Calculated properties

DFT-PBEsol predicts that Ag_In (next to 6 In and 6 Nb) in InNbTiC (space group P-6m2, no. 187) (1 in 8) has a density of states within about 0.4 eV of the Fermi level of 0.428 states/eV per atom.
PET-OMat-S (machine-learned potential) gives neutral V_Sc in Al2InScN4 (space group I-4, no. 82) (32-atom cell, from the pure elements) a formation energy of 8.5 eV.
DFT (LDA) gives a (111) slab of fluorite-type CoSi2 (6.2 Å film) a work function of 5.2 eV. Measurements on CoSi2 (Fm-3m) find a work function of 4.62 eV (polycrystal).
revPBE gives TiHfSi4 (space group Amm2, no. 38) a density of states within about 0.4 eV of the Fermi level of 0.284 states/eV per atom.
DFT-PBEsol gives Sn_Al in TaAlO4 (space group I41md, no. 109) (1 in 6) a computed widest gap near the Fermi level of 2.324 eV and a computed gap between filled and empty levels of 0.000 eV.
DFT-PBE gives BaLi4Se2I2 (space group P4/mmm, no. 123) a lattice constant a of 4.862 Å and a lattice constant c of 11.69 Å.
DFT-PBE gives a (10-10) slab of SnNaSb (space group P63mc, no. 186) (3.7 Å film) an ionization potential of 4.5 eV.
rVV10 gives a (110) slab of ZrHfN2 (space group P4/mmm, no. 123) (11.3 Å film) a work function of 2.7 eV.
DFT-PBE gives a (010) slab of AlIn2Sc2N5 (space group Imm2, no. 44) (4.6 Å film) a mean distance to the nearest neighbour of 2.162 Å, a distance between the film's outermost nuclei of 2.615 Å and a shortest distance between two atoms of 2.009 Å.
HSE06@PBE gives the (001) surface of PbF2 (space group P41212) (8.0 Å film) an ionization potential of 7.5 eV.
optB88-vdW predicts that an isolated sheet of SnSb2Te4 (space group R-3m, no. 166) (1 layer) has an ionization potential of 5.2 eV.
DFT-PBE predicts that neutral Li_i in Sn3Si (space group P-4m2, no. 115) (32-atom cell) has a largest shift of a host atom of 0.075 Å.
DFT-PBEsol gives a neutral Sn interstitial in Li3Ag3Sn2 (space group Pmm2) (under -1% of biaxial strain in the (001) plane (on the ordered crystal's own axes), 32-atom cell, from the pure elements) a formation energy of 1.6 eV.
DFT-HSE06 predicts that the (11-20) surface of Li5NCl2 (space group R-3m) (5.4 Å film) has a computed smallest direct gap of 2.417 eV.
RPBE gives FeCo (space group Cmmm, no. 65) a magnetic moment of 2.2 μB/atom. In the lab, FeCo (ordered CsCl type, Pm-3m) shows a saturation moment per atom of 2.5 μB (298 K, atomically ordered, approximate value).
DFT (LDA) predicts that the (110) surface of Co (space group Fm-3m) (6.1 Å film) (remark: doubtful: it includes the strain energy of another functional's geometry) has a surface energy of 3.9 J/m2. In experiments on Co (Fm-3m), the mean surface energy is 2.282 J/m² (high temperature, near melting point).